* TiPdGe in P-62m, hexagonal, Cd substitutional on Ge (next to 6 Pd and 3 Ti), substituted fraction x = 1/9: mBEEF (remark: doubtful: the average over energy may be far from the value at the Fermi level itself, and can even change the other way) electronic density of states near the Fermi level (within about 0.4 eV) 0.631 states/eV per atom
* KBaHgSb in F-43m, (110) surface, 5.8 Å film: DFT-PBEsol electron affinity (EA) 2.13 eV
* Sc6Sb2As3Te in C2/m, neutral Sc-on-Sb antisite, 36-atom cell, from the pure elements: r²SCAN+SOC (remark: doubtful: it includes the strain energy of another functional's geometry) energy of formation 4.25 eV
* BaScSn in P4/nmm, tetragonal, (100) surface, 9.9 Å thick layer: DFT-PBEsol vacuum work function 2.95 eV
* Co3PtAl4 in P4/mmm, Zn substituting for Al, 1 in 16: BEEF-vdW (remark: doubtful: it includes the strain energy of another functional's geometry) substitution energy E<sub>sub</sub> 1.02 eV
* silicon telluride in P-31m, trigonal: MS-PBEl (remark: doubtful: it includes the strain energy of another functional's geometry) formation energy 0.07 eV atom⁻¹; vs measured: Si2Te3 (P-31c): formation enthalpy = -18.6 kcal/mol (298 K)
* monoclinic indium germanate, Bi substitutional on Ge, substituted fraction x = 1/6: AM05 (remark: doubtful: it includes the strain energy of another functional's geometry) substitution energy E<sub>sub</sub> 3.83 eV
* Y4CoGa3 in Pmm2: DFT (LDA) electronic density of states near the Fermi level (within about 0.4 eV) 0.991 states/eV per atom
* Nb<sub>3</sub>V<sub>2</sub>C<sub>2</sub>N<sub>3</sub> in P3m1, trigonal, neutral vacant Nb site (site 3 of 3), supercell of 40 atoms: DFT-r2SCAN mean outward displacement of first-shell atoms from the defect site 0.099 Å, maximum host-atom displacement 0.135 Å
* Pd<sub>2</sub>Au in I4/mmm, tetragonal, neutral B interstitial, supercell of 27 atoms: DFT-PBEsol electronic density of states near the Fermi level (within about 0.4 eV) 0.995 states/eV per atom
* KRhF<sub>6</sub> in R-3m, rhombohedral: DFT-PBEsol electronic density of states near the Fermi level (within about 0.2 eV) 0.843 states/eV per atom, spin polarization near the Fermi level -99.99 %, maximum site-projected spin moment 0.922 Bohr magnetons
* Ca3V2O8 in C2/m, Pb substituting for Ca (site 2 of 2), 1 in 12: DSH calculated largest energy gap near the Fermi level 6.580 eV, calculated energy gap between occupied and unoccupied states 6.580 eV; vs measured: undoped Ca3V2O8 (R3c): optical gap = 3.5 eV (fundamental absorption boundary, optical absorption)
* K2NiO2, (110) film, about 11 Å thick: DFT-HSE06 magnetization M 0.40 Bohr magnetons per atom
* Pb<sub>3</sub>SeTe<sub>2</sub> in Pmmn, orthorhombic, (100) surface, 4.5 Å thick layer: DFT (LDA) electron affinity (EA) 3.63 eV
* RhZn<sub>2</sub>Ga in P4/mmm, tetragonal, neutral antisite Rh on the Zn sublattice, supercell of 32 atoms: DFT-r2SCAN electronic density of states near the Fermi level (within about 0.4 eV) 0.347 states/eV per atom
* Pb<sub>6</sub>STe<sub>5</sub> in P-3m1, trigonal: DFT-PBEsol (remark: without LO-TO splitting) top zone-centre optical mode 181 cm⁻¹